First-principles data

phosphorus substituted for aluminum at the coincidence interface of IrAl(110) and oxygen-terminated alpha-quartz SiO2(0001), one solute atom per 1.27 nm², matched at 10:6 surface cells, rotated by 0°, SiO2 strained by 1.4% and -0.6%
functional: r2SCAN
remark: this method missed its lab check; an idealized interface, with no sites tried inside the SiO2; the partner has distorted; the host has moments that may be an artifact; the conductor would break within itself first; the fracture surfaces are metastable; the bare oxygen-rich face may have a lower form
Rice-Wang change in the work of separation per solute atom (negative if embrittling) (solute on the IrAl fracture surface): -1.70 eV
change in the work of separation per area (solute on the IrAl fracture surface): -0.21 J/m²